tantalum triselenide in P21/m, wavelength: 633, thickness: 10 | r²SCAN | least plasma energy over polarisations: 0.47 eV | ratio of the second-greatest to the greatest of the three principal plasma energies: 0.42 | reflectance at 633 nm: 40 % | plasmonic quality −ε1/ε2 at 633 nm: 0.00 | lightness L*: 70 | redness a*: -1
Ta3Ti3N7 in R3, wavelength: 633, thickness: 10 | PBEsol | least plasma energy over polarisations: 2.69 eV | ratio of the second-greatest to the greatest of the three principal plasma energies: 0.83 | reflectance at 633 nm: 71 % | plasmonic quality −ε1/ε2 at 633 nm: 1.22 | lightness L*: 80 | redness a*: 3
ZnGa5O8 in F-43m | r²SCAN | least plasma energy over polarisations: 2.99 eV | ratio of the second-greatest to the greatest of the three principal plasma energies: 1 | share of sunlight that a flat surface absorbs: 72 % | transmittance of daylight through a film 10 nm thick: 94 % | plasmonic quality −ε1/ε2 at 633 nm: 0.00 | reflectance at 633 nm: 12 %
Hf3ON3 in Pm-3m | r²SCAN | least plasma energy over polarisations: 5.29 eV | ratio of the second-greatest to the greatest of the three principal plasma energies: 1 | share of sunlight that a flat surface absorbs: 47 % | transmittance of daylight through a film 10 nm thick: 84 % | plasmonic quality −ε1/ε2 at 633 nm: 0.00 | reflectance at 633 nm: 17 %